Simulation summary

| Crystal | Symmetry | System | Method | Remark | Result |
|---|---|---|---|---|---|
| Ni2Co2GeSi3 | Fmm2 | (110) surface plane, thickness t = 4.4 Å | HISS | doubtful | spin polarization near the Fermi level 11.47 % |
| Lu8C3N | R-3m | - | HSE06 hybrid DFT | - | theoretical E_gap 0.00 eV |